Calculated properties

We ran r2SCAN+rVV10 on cubic K₆SbO₅Br (F4̄3m) and found that its mean atomic volume is 24.7 A^3/atom.